- rhombohedral Mn3Na2Br6Cl2 (space group R-3m): r2SCAN+U+rVV10 mean Na Bader volume 9.9 Å³, mean Mn Bader volume 12.0 Å³, mean Br Bader volume 36.9 Å³, mean Cl Bader volume 31.0 Å³
- cubic Ga6Rh7Zr4 (space group Im-3m): r2SCAN mean Zr Bader volume 13.6 Å³, mean Rh Bader volume 18.6 Å³, mean Ga Bader volume 14.6 Å³